Boltzmann equation in r2SCAN predicts that cubic PtSeS (F-43m) (temperature: 300) has a mean lattice thermal conductivity in r2SCAN at 300 K of 36.6 W/(m K), a lattice thermal conductivity in its worst direction at 300 K by the Boltzmann equation in r2SCAN of 36.57 W/(m K), a ratio of the best direction's lattice thermal conductivity to the worst's at 300 K by the Boltzmann equation in r2SCAN of 1.00, a mean width of the phonons, as a share of their frequency, at 300 K by the Boltzmann equation in r2SCAN of 0.25 % and a share of the lattice thermal conductivity that is tunnelling between modes at 300 K by the Boltzmann equation in r2SCAN of 0.49 %.
Boltzmann equation in r2SCAN gives MgCoRhS4 (Imma) (temperature: 300) a mean lattice thermal conductivity in r2SCAN at 300 K of 21.8 W/(m K), a lattice thermal conductivity in its worst direction at 300 K by the Boltzmann equation in r2SCAN of 20.04 W/(m K), a ratio of the best direction's lattice thermal conductivity to the worst's at 300 K by the Boltzmann equation in r2SCAN of 1.16, a mean width of the phonons, as a share of their frequency, at 300 K by the Boltzmann equation in r2SCAN of 0.40 % and a share of the lattice thermal conductivity that is tunnelling between modes at 300 K by the Boltzmann equation in r2SCAN of 0.89 %.
Boltzmann equation in r2SCAN predicts that LuInO3 (R-3) (temperature: 300) has a mean lattice thermal conductivity in r2SCAN at 300 K of 11.6 W/(m K), a lattice thermal conductivity in its worst direction at 300 K by the Boltzmann equation in r2SCAN of 11.26 W/(m K), a ratio of the best direction's lattice thermal conductivity to the worst's at 300 K by the Boltzmann equation in r2SCAN of 1.05, a mean width of the phonons, as a share of their frequency, at 300 K by the Boltzmann equation in r2SCAN of 1.92 % and a share of the lattice thermal conductivity that is tunnelling between modes at 300 K by the Boltzmann equation in r2SCAN of 2.36 %.
Boltzmann equation in r2SCAN predicts that tetragonal ordered Ga0.2Al0.8As (I-4) (temperature: 300) has a mean lattice thermal conductivity in r2SCAN at 300 K of 46.0 W/(m K), a lattice thermal conductivity in its worst direction at 300 K by the Boltzmann equation in r2SCAN of 44.26 W/(m K), a ratio of the best direction's lattice thermal conductivity to the worst's at 300 K by the Boltzmann equation in r2SCAN of 1.06, a mean width of the phonons, as a share of their frequency, at 300 K by the Boltzmann equation in r2SCAN of 0.31 % and a share of the lattice thermal conductivity that is tunnelling between modes at 300 K by the Boltzmann equation in r2SCAN of 0.23 %.